DFT results

α-germanium, indium–vacancy pair, at the measured lattice, charge -2, spin 1/2, about C2h symmetry, nucleus: Ge with 3 Ge at 2.46 to 2.49 Å and 1 In at 2.83 Å, 3.74 Å from the atom with the most spin, mean of 2 alike; hybrid DFT (HSE06) (remark: probably depends on the cell's size; sensitive to the k-mesh; rough, as it's sensitive to the k-mesh; the isotropic part lacks core polarization); isotropic ⁷³Ge hyperfine coupling a: 9.46 MHz; axial ⁷³Ge hyperfine coupling b (A∥ = a + 2b): 0.16 MHz
rutile GeO2 (space group P42/mnm), N on O's site, net spin 0 μB at charge +3 and 1 μB at charge +2; hybrid DFT (HSE06) (remark: it has rearranged away from the named sites; one charge is never the lowest (negative U); the same atoms are lower as another defect; a lower electronic state was found; one vibration describes it poorly; from an extrapolated curve; such values missed their lab check); Huang Rhys factor (charge +2, from the geometry of charge +3): 120
α-cristobalite SiO2(101) surface with 4.9 single silanol groups/nm², reaction La-O-H* + Sn(NMe2)4 → La-O-Sn(NMe2)3* + HNMe2 (next cycle's ligand exchange; following O-H* + LaCp3 → O-La(C5H5)2* + CpH and then O-La(C5H5)2* + H2O → O-La(C5H5)(OH)* + CpH and then O-La(C5H5)(OH)* + H2O → O-La(OH)2* + CpH; the grafted La is bonded to two O and two OH of the surface), 1.63 nm² surface cell; HSE06-D3(BJ)//r2SCAN+rVV10 (remark: the reference surface relaxed to a lower form; the starting fragment isn't quite the equation's); calculated gap of the thin slab with its surface states (before the step): 6.60 eV; highest occupied level of the slab (before the step, relative to vacuum): -7.79 eV; lowest unoccupied level of the slab (before the step, relative to vacuum): -1.19 eV; calculated gap of the thin slab with its surface states (at the transition state): 4.60 eV; calculated gap of the thin slab with its surface states (after the step, with any gaseous product gone): 4.40 eV; highest occupied level of the slab (after the step, with any gaseous product gone, relative to vacuum): -5.72 eV
amorphous InGaO_x (In/Ga = 2/1), O atom (bonded to 2 In and 2 Ga; 3.82 Å from the defect) at interstitial H (charge +1; as a hydroxyl; nearest metals In at 2.5 Å, In at 2.7 Å, Ga at 2.7 Å, In at 2.7 Å and In at 2.9 Å); DFT (r2SCAN) (remark: such values missed their lab check; a learned potential made the glass); quadrupole coupling C_Q of ¹⁷O: -1.96 MHz; field-gradient asymmetry η: 0.85
amorphous InZnO_x (In/Zn = 5/1), O atom (bonded to 3 In and 1 Zn; 2.68 Å from the defect) at an O vacancy with one H 2.3 Å away (charge -1; as H on metal; the missing O was bonded to 1 In and 2 Zn; the metals nearest to the vacant site are Zn at 1.5 Å, Zn at 1.6 Å, In at 1.8 Å, In at 3.0 Å and In at 3.7 Å); HSE06 on r2SCAN geometries (remark: such values missed their lab check; a learned potential made the glass; it may ionize in a larger cell; metals trap two of the electrons, and in HSE06 such forms are almost never as stable as charge +1); quadrupole coupling C_Q of ¹⁷O: -2.08 MHz
the reaction SiHCl3* → SiHCl2* + Cl* on Ni/Si-terminated NiSi(111) precovered with 1.3 iPr-amd per nm², 1.54 nm² cell, iPr-amd: N,N'-diisopropylacetamidinate; optB88-vdW//rev-vdW-DF2 (remark: the same calculation in rev-vdW-DF2 missed its lab check on clean surfaces' barriers; a lower path, on which other bonds change too, may exist); activation barrier from the adsorbed reactant: 1.20 eV; reverse activation barrier from the separately adsorbed products: 2.48 eV; energy of the transition state relative to the gas-phase reactant: 0.55 eV
monoclinic Hf0.25Zr0.75O2 (P21/c) alloyed with Ti at 3.12% of the metal sites, 0 GPa, Zr24Hf7TiO64 quasirandom supercell, single configuration; DFT (LDA) (remark: not checked against measurements); energy relative to the polar Pca21 phase: -43.0 meV per formula unit
amorphous oxide with a metal composition of In:Ga:Zn = 3:2:1, O atom (bonded to 4 In at 2.13 to 2.32 Å), quenched structure 8, no defects; LAK on r2SCAN geometries (remark: such values missed their lab check; a learned potential made the glass); quadrupole coupling C_Q of ¹⁷O: 2.31 MHz
SnS-type PbSnSeTe monolayer in which Sn and Se sit on the upper side and Pb and Te on the lower side, without the polar distortion, at its own equilibrium lattice; DFT (r2SCAN) (remark: not checked against measurements); energy relative to the polar form: 101.60 meV per 4-atom cell
(Ca, Si)-codoped w-Al0.75Sc0.25N with Ca on 2.08% and Si on 2.08% of cation sites, zero external stress, single Al34Sc12SiCaN48 SQS cell, lowest-lying free (unconstrained) switching path found, 48-f.u. cell; HSE06 on r2SCAN+rVV10 geometries (remark: not checked against measurements); switching barrier: 69.6 meV per formula unit
amorphous oxide with a metal composition of In:Ga:Zn = 1:3:6, O atom (bonded to 1 Ga and 3 Zn; 3.11 Å from the defect) at interstitial H (charge -1; as H on metal; nearest metals Zn at 1.7 Å, Zn at 1.9 Å, Zn at 2.0 Å, Zn at 3.1 Å and Zn at 3.4 Å); HSE06 on r2SCAN geometries (remark: such values missed their lab check; a learned potential made the glass; usually not the lowest form at this charge; includes a lasting rearrangement of the glass); quadrupole coupling C_Q of ¹⁷O: -4.28 MHz
amorphous In-Zn oxide (In:Zn = 1:3), O atom (bonded to 2 In and 2 Zn; 3.18 Å from the defect) at interstitial H (charge +1; as a hydroxyl; nearest metals Zn at 2.4 Å, Zn at 2.4 Å, Zn at 2.6 Å, In at 2.6 Å and In at 2.9 Å); DFT (r2SCAN) (remark: such values missed their lab check; a learned potential made the glass); quadrupole coupling C_Q of ¹⁷O: 2.33 MHz; field-gradient asymmetry η: 0.82